| compound | system | functional | remark | binding energy (positive if bound) relative to 2 separate atoms of interstitial H 8.6 Å into the Ge (Fermi level at the VBM of Ge) [eV] | binding energy (positive if bound) relative to 2 separate atoms of interstitial H 8.6 Å into the Ge (Fermi level at mid-gap of Ge) [eV] | binding energy (positive if bound) relative to 2 separate atoms of interstitial H 8.6 Å into the Ge (Fermi level at the CBM of Ge) [eV] |
|---|---|---|---|---|---|---|
| normal Ge–Ge bond plus 2 extra H atoms near the interface of GeO₂ with Ge(001) (model 2) | at a depth of 0.0 Å in the Ge from interface 1 | r²SCAN | one site in one model; the defect moves or rebonds away from this site; not checked against measurements | 2.99 | 3.25 | 3.16 |